Calculated properties

1. SmBS3 in Pna2_1, (010) facet, terminated by S over S: r²SCAN γ_surf 0.60 J m-2
2. B2 ZrZn, (111) facet, terminated by a half layer of Zn over Zr: r²SCAN γ_surf 1.94 J m-2
3. SrV3O9 in C222_1, (010) facet, terminated by 2 O over 2 V: r²SCAN γ_surf 0.18 J m-2
4. NaErSe2 in R-3m, (0001) facet, terminated by a half layer of Na over Se: r²SCAN γ_surf 0.51 J m-2
5. SrGeWO6 in P312, (11-22) facet, terminated by a half layer of O over O, a half layer of O and SrGeW: r²SCAN γ_surf 0.77 J m-2
6. Ga4As3N in P-43m, (100) facet, terminated by a half layer of As over 2 Ga: r²SCAN γ_surf 0.78 J m-2
7. ErFe2Ge2 in I4/mmm, (101) facet, terminated by a half layer of Er over Fe: r²SCAN γ_surf 1.68 J m-2
8. K2AlF5 in P4/mmm, (100) surface, ending in half a plane of K over 2 F: r²SCAN γ_surf 0.30 J m-2
9. RuPS in P2_1/c, (100) facet, terminated by S over Ru: r²SCAN γ_surf 0.91 J m-2
10. YAlGe in Cmcm, (010) surface, ending in Y over Ge: r²SCAN γ_surf 1.36 J m-2
11. Sr3Si4P6 in P2_1/m, (001) facet, terminated by 2 P over Sr: r²SCAN γ_surf 0.75 J m-2
12. boron oxide-II, (010) facet, terminated by O over B: r²SCAN γ_surf 0.63 J m-2 [experiment: B2O3 (phase not stated): mean surface energy = 0.096 J/m² (solid)]
13. wilhelmkleinite (ZnFe2(AsO4)2(OH)2), (010) facet, terminated by OH (out of FeAsO3H) over O, FeAsO2 (out of FeAsO3H), O, Zn, O and FeAsO3H: r²SCAN+U γ_surf 1.12 J m-2
14. nickel germanide in C2/m, (010) facet, terminated by NiGe over NiGe: r²SCAN γ_surf 1.28 J m-2
15. Cu2GaAlTe4 in I-42m, (101) facet, terminated by a half layer of Ga over Te: r²SCAN+rVV10 γ_surf 0.73 J m-2
16. ABW-type LiZnPO4·H2O, (110) facet, terminated by a half layer of Li2H4 over O: r²SCAN γ_surf 0.45 J m-2
17. β-dicalcium silicate, (001) facet, terminated by CaO over O: r²SCAN γ_surf 0.99 J m-2
18. Ta in P-421m, (110) surface, ending in 2 Ta over 2 Ta and 4 Ta: r²SCAN γ_surf 2.77 J m-2 [experiment: Ta (bcc, Im-3m): mean surface energy = 2.9 J/m² (best value, extrapolated to 0 K)]
19. RbSbO2 in C2/c, (11-1) surface, ending in O over Sb: r²SCAN γ_surf 0.35 J m-2
20. NiZn4 in I4/m, (101) surface, ending in Zn over Zn and Ni: r²SCAN γ_surf 1.37 J m-2
21. CaSi(PO4)2 in C2/m, (112) facet, terminated by O over O and P: r²SCAN γ_surf 0.73 J m-2
22. cotunnite-type PbBr2 in Pnma, (101) surface, ending in Br over Pb: r²SCAN+rVV10 γ_surf 0.28 J m-2
23. CeCd in P4/mmm, (211) facet, terminated by CeCd over CeCd: r²SCAN γ_surf 0.91 J m-2
24. In2IrO6 in P4_2/mnm, (110) facet, terminated by O over 2 O: r²SCAN γ_surf 0.77 J m-2
25. gaspéite (nickel carbonate), (10-10) facet, terminated by O over NiCO: r²SCAN+U γ_surf 1.09 J m-2
26. glaserite-type Cs3NaMo2O8, (11-20) facet, terminated by 2 O over Cs3NaMo2O4: r²SCAN γ_surf 0.23 J m-2
27. Mg6Ir in Cmcm, (110) surface, ending in Mg over 2 Mg: r²SCAN γ_surf 0.95 J m-2
28. CdZnGe2P4 in I-4, (100) facet, terminated by 2 P over CdZnGe2: r²SCAN γ_surf 0.81 J m-2
29. Lu2O2(O2) in C2/m, (010) facet, terminated by LuO2 over LuO2: r²SCAN γ_surf 1.62 J m-2
30. CuFeSe2 in P-42m, (110) surface, ending in half a plane of FeSe over CuSe: r²SCAN γ_surf 0.53 J m-2
31. Ti4ZnN2 in Cmcm, (010) surface, ending in half a plane of Ti over Ti: r²SCAN γ_surf 2.45 J m-2
32. YCuS2 in P212121, (010) surface, ending in S over S: r²SCAN γ_surf 0.62 J m-2